First-principles data

Within transition-state theory on optB88-vdW//r2SCAN+rVV10, (cyclopentadienyl)indium adsorbed on a full inhibitor layer of aniline (bound by aniline → C6H6N* + ½ H2; 4.5 per nm²), less one molecule per cell, on clean TiN(100) surface (cell footprint 1.78 nm²) (remark: not checked against measurements; its electronic state is in doubt; with estimated vibrations) is found to have a Arrhenius activation energy of molecular desorption (250 °C) of 0.52 eV, a log10 of the rate constant of molecular desorption in s⁻¹ (150 °C) of 9.8, a log10 of the rate constant of molecular desorption in s⁻¹ (250 °C) of 11.1 and a log10 of the rate constant of molecular desorption in s⁻¹ (350 °C) of 11.8.

Within transition-state theory on r2SCAN+rVV10, the reaction [C8H18O3P]* + Ru(tmm)(CO)3 → [C8H18O3P]Ru(tmm)(CO)2* + CO (Ru(tmm)(CO)3 = tricarbonyl(trimethylenemethane)ruthenium) at a full inhibitor layer of octylphosphonic acid (bound by OctPO3H2 + OH* → PC8H18O3* + H2O; 4.1 per nm²) on amorphous SiO2 with 4.1 OH per nm² (1.45 nm² cell, gas at 10 Pa) (remark: not checked against measurements; from a constrained structure, not a true saddle; one patch of a glass that a learned potential made; the final products' energy is unknown; the slab has a lower form; with estimated vibrations) is found to have a log10 of the net rate per site in s⁻¹, ignoring competing reactions (150 °C) of -47.7, a log10 of the net rate per site in s⁻¹, ignoring competing reactions (250 °C) of -38.9 and a log10 of the net rate per site in s⁻¹, ignoring competing reactions (350 °C) of -32.9.

The initial uptake of Ge2H6 with no inhibitor on H-terminated Si(110) (one H per top-layer Si atom) vs. amorphous SiO2 with 4.1 OH/nm² (precursor gas at 10 Pa) was studied in transition-state theory on r2SCAN+rVV10 (no better than guessing on published processes) (remark: this method missed its lab check on sticking probabilities; first steps on ideal surfaces, not a film's selectivity; one patch of a glass that a learned potential made; the slab has a lower form; this approach missed its lab check on selectivity; uptake on H-terminated Si(110) is rough), where its log10 of the uptake rate on H-terminated Si(110) over that on SiO2 (400 °C) equals -6.8, its log10 of the uptake rate on H-terminated Si(110) over that on SiO2 (500 °C) equals -5.8 and its log10 of the uptake rate on H-terminated Si(110) over that on SiO2 (600 °C) equals -5.0.

The reaction NiCp2 → C10H9Ni* + H* (by C-H scission; NiCp2 = bis(cyclopentadienyl)nickel) at a full inhibitor layer of aniline (bound by aniline → C6H6N* + ½ H2; 5.4 per nm²), less one molecule per cell, on clean Cu(111) surface (supercell area 1.48 nm², p_gas = 10 Pa) was studied in transition-state theory on r2SCAN+rVV10 (remark: not checked against measurements; assumes that the H is carried off; with estimated vibrations), where its log10 of the net rate per site in s⁻¹, ignoring competing reactions (150 °C) equals -26.9, its log10 of the net rate per site in s⁻¹, ignoring competing reactions (250 °C) equals -21.7 and its log10 of the net rate per site in s⁻¹, ignoring competing reactions (350 °C) equals -18.1.

The reaction [C4H9S]* + HfCl4 → Cl* + [C4H9S]HfCl3 at a full inhibitor layer of butanethiol (bound by BuSH + NH2* → C4H9S* + NH3; 3.4 per nm²), less one molecule per cell, on Si(100)-2×1 fully covered by H–Si–Si–NH2 dimers with the same orientation along the row (cell footprint 1.18 nm²) was studied in optB88-vdW//r2SCAN+rVV10 (remark: not checked against measurements; an unconfirmed saddle), where its transition-state energy (relative to the separated reactants) equals -0.30 eV and its activation barrier (from the adsorbed state) equals 1.27 eV.

The reaction MoOCl4 → MoOCl3* + Cl* at a full inhibitor layer of butanethiol (bound by BuSH → C4H9S* + ½ H2; 6.1 per nm²), less one molecule per cell, on clean W(110) surface (cell footprint 1.48 nm²) was studied in optB88-vdW//r2SCAN+rVV10 (remark: not checked against measurements; other bonds change too; the inhibitors move aside, over an unknown barrier; the reference layer relaxed to a lower form), where its reaction energy (from the separated reactants to the adsorbed products) equals -3.87 eV.

MoCl5 adsorbed on a full inhibitor layer of aniline (bound by aniline → C6H6N* + H*; 3.6 per nm²), less one molecule per cell, on adsorbate-free (111) surface of CoSi2 whose outermost trilayer is Si-Co-Si (supercell area 1.10 nm², p_gas = 10 Pa) was studied in transition-state theory on optB88-vdW//r2SCAN+rVV10 (remark: not checked against measurements; with estimated vibrations), where its log10 of the equilibrium fractional coverage by the intact molecule, ignoring reactions (400 °C) equals -0.4.

Within optB88-vdW//r2SCAN+rVV10, (cyclopentadienyl)tris(dimethylamido)hafnium adsorbed on a full inhibitor layer of 1-hexyne (bound by BuCCH + OH* → C6H9* + H2O; 5.0 per nm²) on amorphous HfO2 with 6.7 OH/nm² (cell footprint 1.19 nm²) (remark: not checked against measurements; one patch of a glass that a learned potential made) is found to have a molecular adsorption energy (negative if bound) of -1.14 eV.

Within rev-vdW-DF2//r2SCAN+rVV10, the reaction O-H* + HfCp(OMe)3 → O-Hf(OMe)3* + CpH (HfCp(OMe)3 = (cyclopentadienyl)trimethoxohafnium) on disordered RuO2/Ru(0001) with 3.8 OH nm⁻², a stand-in for ruthenium's native oxide (cell footprint 1.57 nm²) (remark: not checked against measurements; its electronic state is in doubt; one patch of a glass that a learned potential made; other bonds change too) is found to have a reaction energy (from the separated reactants to the separated products) of 0.00 eV and a desorption energy of the gaseous product of 0.73 eV.

The reaction Ru(dmbd)(CO)3 → Ru(dmbd)(CO)2* + CO (Ru(dmbd)(CO)3 = tricarbonyl(2,3-dimethylbutadiene)ruthenium) on a-Si3N4 with 4.3 F/nm² and 4.3 NH/nm² (supercell area 1.16 nm², p_gas = 10 Pa) was studied in transition-state theory on rev-vdW-DF2//r2SCAN+rVV10 (remark: this method missed its lab check on sticking probabilities; a higher saddle may lie on the way; an unconfirmed saddle; an upper limit; its edge-sharing tetrahedra may be unusually reactive; one patch of a glass that a learned potential made; the slab has a lower form), where its Arrhenius activation energy of the reaction from the adsorbed state (250 °C) equals 1.76 eV, its log10 of the rate constant of the reaction from the adsorbed state in s⁻¹ (250 °C) equals -3.5 and its log10 of the reaction probability per collision (250 °C) equals -15.9.

The reaction Ru(tmm)(CO)3 → RuC7H6O3* (in which the surface's O-H bond parts; Ru(tmm)(CO)3 = tricarbonyl(trimethylenemethane)ruthenium) on hydroxylated hexagonal La2O3(0001), with 10.0 OH per nm² (1.20 nm² cell, gas at 10 Pa) was studied in transition-state theory on ωB97M-V//r2SCAN+rVV10 (remark: r2SCAN+rVV10 missed its lab check on sticking probabilities; the slab has a lower form; the surface has many forms, and lower ones may exist), where its log10 of the reverse rate constant in s⁻¹ (250 °C) equals 4.2.

MoO2Cl2 adsorbed on a full inhibitor layer of butanethiol (bound by BuSH → C4H9S* + ½ H2; 5.7 per nm²) on Ru(0001), with a quarter layer of O in hcp hollows (2×2) (1.76 nm² cell) was studied in transition-state theory on optB88-vdW//r2SCAN+rVV10 (remark: not checked against measurements; with estimated vibrations), where its Arrhenius activation energy of molecular desorption (400 °C) equals 0.51 eV, its log10 of the rate constant of molecular desorption in s⁻¹ (250 °C) equals 11.4 and its log10 of the rate constant of molecular desorption in s⁻¹ (400 °C) equals 12.6.